First-principles data

r²SCAN predicts that InVO4 (Cmcm) has an ε(0) of 9.

HSE gives Zr3TiGe4O12 (Pm) an ε(0) of 18.